Cleavage along the (011̄2) plane of SiO₂ [P3₁21, trigonal] (α-quartz structure, cut between atomic planes 0.23 Å apart, with O outermost on one side and Si on the other) was studied in r2SCAN (remark: not checked against measurements; the indices depend on the axes' setting, which may be turned 180° about c from the usual one), where its critical cleavage stress σ_c for rigid separation equals 53.5 GPa and its crack opening at the maximum of the traction–separation curve equals 0.6 Å.
Within optB86b-vdW, a HfSSe-GaSe heterobilayer in AbbA BcA stacking with HfSSe uppermost, its S atoms at the interface, Hf in the middle and Se outermost (sites lettered from the bottom, anions in capitals, strained to a common lattice) (remark: not checked against measurements) is found to have a calculated bandgap of 0.8 eV.
gaseous NbF2Cl2 (name: dichlorodifluoroniobium) was studied in G0W0@ωB97X-D3(BJ)//ωB97X-D3(BJ) (remark: not checked against measurements), where its binding energy of occupied level 7, counted from the highest, with levels of like energy grouped equals 13.6 eV, its binding energy of occupied level 8, counted from the highest, with levels of like energy grouped equals 13.9 eV, its binding energy of occupied level 9, counted from the highest, with levels of like energy grouped equals 15.8 eV, its binding energy of occupied level 10, counted from the highest, with levels of like energy grouped equals 16.3 eV, its binding energy of occupied level 11, counted from the highest, with levels of like energy grouped equals 16.7 eV and its binding energy of occupied level 12, counted from the highest, with levels of like energy grouped equals 17.2 eV.
Within rev-vdW-DF2, Si₃H₈* on Si-terminated C54-TiSi₂(111) with 3.7 preadsorbed N(CH₃)₂* per nm² (1.36 nm² cell) (remark: this method missed its lab check on clean surfaces; an adsorbed state may be short-lived; it may split as it lands; it binds differently on the clean surface) is found to have a ΔΔE_ads vs. clean surface (positive = weaker binding) of 0.38 eV.
Within HSE06 on r2SCAN geometries, an O atom (bonded to 4 In; to 3 In without the defect; 3.33 Å from the defect) at an O vacancy (charge +2; the missing O was bonded to 3 In; nearest metals In at 2.2 Å, In at 2.3 Å, In at 2.4 Å, In at 3.1 Å and In at 3.2 Å) in amorphous In2O3 (remark: such values missed their lab check; a learned potential made the glass) is found to have a ¹⁷O quadrupole coupling C_Q (eQV_zz/h) of 2.54 MHz.
dissociation of adsorbed AlI₂ into AlI* and I* on Al-terminated ZrAl₃(110) (D0₂₃ structure) was studied in r2SCAN+rVV10//rev-vdW-DF2 (remark: the same calculation in rev-vdW-DF2 missed its lab check), where its E_TS − E_IS, with the adsorbed reactant as initial state equals 0.18 eV.
HCOOH* → COOH* + H* on Rh(211) already carrying 2.8 × 10¹⁴ CH₂CHCH₂/cm² (1.07 nm² cell) was studied in rev-vdW-DF2 (remark: not checked against measurements), where its reaction energy relative to isolated adsorbed species, without coadsorbate interactions equals -0.65 eV.
the elementary step CH₃CH₂OH* → CH₂CH₂OH* + H* on Mo(110) precovered with 2.3 cyclopentadienyl groups per nm² (1.75 nm² cell) was studied in r2SCAN+rVV10//rev-vdW-DF2 (remark: the same calculation in rev-vdW-DF2 missed its lab check on clean surfaces' barriers), where its E_TS − E_IS, with the adsorbed reactant as initial state equals 0.86 eV and its activation barrier for the back reaction starting from separately adsorbed products equals 1.36 eV.
the reaction TiCpCl3* → TiCpCl2* + Cl* on Al-terminated Al3Ti(110) precovered with 17.1 Al per nm² (1.4 nm² cell) was studied in optB88-vdW//rev-vdW-DF2 (remark: the same calculation in rev-vdW-DF2 missed its lab check on clean surfaces' barriers; the path may rise further; only an estimate, as no saddle converged), where its E_TS − E_IS, with the adsorbed reactant as initial state equals 0.21 eV and its apparent activation energy relative to the gas-phase reactant equals -0.70 eV.
An O atom (neighbours Ga at 1.87 Å (which has 4 O), Ga at 1.96 Å (5 O), Ga at 2.00 Å (4 O), Ga at 2.25 Å (5 O); 2.92 Å from the defect) at an O vacancy (charge +2; the missing O was bonded to 3 Ga; nearest metals Ga at 2.3 Å, Ga at 2.3 Å, Ga at 2.9 Å, Ga at 3.0 Å and Zn at 3.3 Å) in amorphous GaZnO_x (Ga/Zn = 5/1) (1 eV broadening, energy scale calibrated to ZnO's measured peak) was studied in LAK with a full core hole on r2SCAN geometries (remark: such values missed their lab check; a learned potential made the glass; includes a lasting rearrangement of the glass), where its O K-edge XANES onset energy at σ = 0.25 Mb equals 532.12 eV, its absorption-weighted mean photon energy ⟨E⟩ at the O K edge from 528 to 548 eV equals 538.95 eV, its O K-edge XANES peak energy (peak 1 of 2) equals 536.7 eV and its photon energy of O K-edge absorption peak 2 of 2 equals 541.2 eV.
A freestanding 1.58-nm-diameter nanowire oriented along the [110] direction of niobium phosphide (NbP) [I4₁md, tetragonal] (58 atoms per repeat, as Nb29P29) was studied in r2SCAN (remark: partly reconstructed from the ideal cut; magnetic here, unlike the bulk, perhaps spuriously; functionals differ widely on its moments), where its electronic density of states at the Fermi energy, N(E_F) equals 0.347 states/(eV atom).
Substitutional Pt on the Zr site (Pt(Zr)) in lead zirconium titanium oxide (Pb₂ZrTiO₆) [R3m, rhombohedral] was studied in r2SCAN (remark: the spin is unsure), where its unpaired electron number in the q = +3 state equals 3, its unpaired electron number in the q = +2 state equals 2, its unpaired electron number in the q = +1 state equals 1, its unpaired electron number in the q = 0 state equals 0.0, its unpaired electron number in the q = -4 state equals 0.0 and its m_loc(Pt), q = +3, PAW-sphere projection equals 0.64 Bohr magnetons.
Within PBEsol ΔSCF on r2SCAN+rVV10 geometries, a Cl atom (bonded to Hf of the surface; accepting an H bond from N) of reacted Cl2 (split into Cl (on Hf) and Cl (on N)) on HfO₂(001) (monoclinic, aminated, 3.8 bridging NH₂ + 3.8 bridging OH per nm²) (coverage 0.95 per nm²) (remark: not checked against measurements; the surface is metastable, as it has a lower form; other products may be lower) is found to have a Cl 2p3/2 binding energy minus that of Cl bonded to Cl in gaseous Cl₂ of -5.66 eV.
Substitutional Rh on the Ti site (Rh(Ti)) in antiferrodistortive TiSrO₃ (charge 0, spin 1/2, about C1 symmetry, nucleus: Sr with 12 O at 2.64 to 2.88 Å, 3.36 Å from the atom with the most spin) was studied in r2SCAN on HSE06 geometries (remark: some of the distortion may be the host's own), where its nuclear quadrupole coupling constant of ⁸⁷Sr equals -5.64 MHz and its atomic spin population (Voronoi partitioning) equals 0.001 electrons.
Ca on Ga's site next to In on Ga's site in wurtzite GaN [P63mc] (charge +1, spin 1, about Cs symmetry, nucleus: Ga with 4 N at 1.91 to 1.99 Å, 1.99 Å from the atom with the most spin, mean of 2 alike) was studied in PBEsol on HSE06 geometries, where its e²qQ/h for ⁶⁹Ga equals 16.0 MHz and its atomic spin population (Voronoi partitioning) equals 0.000 electrons.
Within r2SCAN ΔSCF, the complex formed by a vacancy on the As sublattice and substitutional Te on the As site (V(As)–Te(As)) in zinc blende GaAs (charge +2, atom: Te with 4 Ga at 2.66 to 2.94 Å, part of the defect) (remark: such values missed their lab check, which had only other elements; one k-point can split like atoms by about 0.3 eV) is found to have a Te 3d binding energy minus that of tellurium substituting for arsenic in charge state +1 of 0.03 eV, an initial-state component of the Te 3d XPS chemical shift, referenced to tellurium substituting for arsenic in the +1 charge state of 0.11 eV and a final-state relaxation contribution to the Te 3d BE shift (reference: Te on the As sublattice at charge +1) of -0.08 eV.